DFT results

Within PBE0-D3(BJ)//ωB97X-D3(BJ), the gas-phase reaction Hf(CH3O)(MeCp)2(CH3) + cyclo[NHSiH2NHSiH2] → Hf(NHSiH2NHSiH2OCH3)(MeCp)2(CH3) (second reactant: a molecular model of a silazane ring of two Si; surface modeled: silicon nitride) (remark: not checked against measurements; a structure keeps a stray imaginary mode) is found to have a ΔH_rxn at 298 K of -99.1 kJ mol⁻¹.
the gas-phase reaction TiCp(NMe2)3 + NH3 → TiCp(NH2)(NMe2)2 + HNMe2 was studied in ωB97M(2)//PBE0-D3(BJ) (remark: not checked against measurements), where its enthalpy of reaction at 298 K equals 5.4 kJ mol⁻¹.
the gas-phase reaction Bi(NMe2)3 + NH3 → Bi(NH2)(NMe2)2 + HNMe2 was studied in PBE0-D3(BJ) (remark: not checked against measurements), where its enthalpy of reaction at 298 K equals 4.3 kJ mol⁻¹ and its ΔrS(298 K, 1 bar) equals 32 J/(mol K).
the gas-phase reaction AsCl3 + NH3 → AsCl2(NH2) + HCl was studied in r2SCAN-D4//PBE0-D3(BJ) (remark: not checked against measurements), where its enthalpy of reaction at 298 K equals 37.1 kJ mol⁻¹.
Within ωB97M-V//PBE0-D3(BJ), the gas-phase reaction SiH3OCH(CH3)2 → SiH2OCH(CH3)2 + H (remark: not checked against measurements) is found to have an enthalpy of reaction at 298 K of 387.7 kJ mol⁻¹.
the gas-phase abstraction reaction of H atoms with WCl6 to give WCl5 and HCl was studied in PBE0-D3(BJ)//ωB97X-D3(BJ) (remark: the same calculation in ωB97M-V missed its lab check on transition metals' reaction enthalpies; strong spin-orbit coupling is left out), where its ΔH_rxn at 298 K equals -203.6 kJ mol⁻¹.
the gas-phase reaction La(iBu)3 → LaH(iBu)2 + Me2C=CH2 was studied in r2SCAN-D4//PBE0-D3(BJ) (remark: not checked against measurements), where its enthalpy of reaction at 298 K equals 110.2 kJ mol⁻¹.
Within rev-vdW-DF2//PBE0-D3(BJ), the gas-phase reaction Cu(hfac)2 → Cu(hfac) + hfac (hfac: hexafluoroacetylacetonate) (remark: not checked against measurements) is found to have an enthalpy of reaction at 298 K of 306.6 kJ mol⁻¹.
Within optB88-vdW//PBE0-D3(BJ), the gas-phase reaction CoCp(CO)2 → Co(CO)2 + Cp (remark: not checked against measurements) is found to have an enthalpy of reaction at 298 K of 359.6 kJ mol⁻¹.
Al(CH3)3 + H2O2 → Al(CH3)2(OOH) + CH4 (gas-phase protonolysis) was studied in r2SCAN-D4//ωB97X-D3(BJ), where its ΔH_rxn at 298 K equals -164.9 kJ mol⁻¹.
Within r2SCAN-D4//PBE0-D3(BJ), the gas-phase reaction GeH3(OEt) → GeH2 + EtOH (remark: not checked against measurements) is found to have an enthalpy of reaction at 298 K of 187.8 kJ mol⁻¹.
the gas-phase reaction RuOF3 → RuOF2 + F was studied in ωB97M(2)//PBE0-D3(BJ) (remark: not checked against measurements; a ground state's spin is unsure), where its enthalpy of reaction at 298 K equals 285.0 kJ mol⁻¹.
the gas-phase reaction SiHCl3 → SiCl2 + HCl was studied in optB88-vdW//PBE0-D3(BJ) (remark: not checked against measurements), where its enthalpy of reaction at 298 K equals 210.1 kJ mol⁻¹.
Within CCSD(T)//PBE0-D3(BJ), the gas-phase reaction PH2(vinyl) → PH + C2H4 (remark: not checked against measurements) is found to have an enthalpy of reaction at 298 K of 191.4 kJ mol⁻¹.
the gas-phase reaction ZnHF → Zn + HF was studied in r2SCAN-D4//PBE0-D3(BJ) (remark: not checked against measurements), where its enthalpy of reaction at 298 K equals 86.8 kJ mol⁻¹.
the gas-phase silylation Cu(Me-amd) + Si2H6 → Cu(SiH3) + SiH3N(C(CH3)(NCH3))(CH3) (Me-amd: N,N'-dimethylacetamidinate) was studied in PBE0-D3(BJ)//ωB97X-D3(BJ) (remark: not checked against measurements), where its ΔH_rxn at 298 K equals -61.6 kJ mol⁻¹.